Computed values

[DFT (r2SCAN)] Co1 Fe3 in P4/mmm, No. 123: net magnetic moment = 2.5 μB/atom; vs expt.: Co1 Fe3 (phase not stated): saturation moment per atom 2.5 μB (approximate peak value of Fe-Co alloys near this composition)
[DFT (r2SCAN)] Cu1 S10 Ti5 in P-1, No. 2: net magnetic moment = 0.0 μB/atom